- Ni₆SbTe₂(100) slab (I4mm, tetragonal), film thickness 3.8 Å: HSE06 (remark: doubtful: it includes the strain energy of another functional's geometry) surface energy σ 1.16 J/m²
- AuCu3-type In₃Yb(111) slab, film thickness 13.2 Å: HISS (remark: doubtful: it includes the strain energy of another functional's geometry) surface energy σ 0.68 J/m²